TASK predicts that an As dangling bond (backed by one As, one Ga and one In) with added Cl near the interface of Al2O3 on As-terminated In0.5Ga0.5As(001) (1.3 Å into the In0.5Ga0.5As from interface 2, the lower As-terminated (001) face of In0.5Ga0.5As against Al2O3) (remark: one site in one model; one charge is only metastable; a lower structure may be missing; the passivant also bonds to other atoms; a nearby site is lower; a lower state of another sort isn't counted; the carrier is trapped on other atoms nearby; the same calculation in HSE06 missed its lab check) has a thermodynamic charge-state transition energy (+1/0) from the valence band top of In0.5Ga0.5As of -0.10 eV.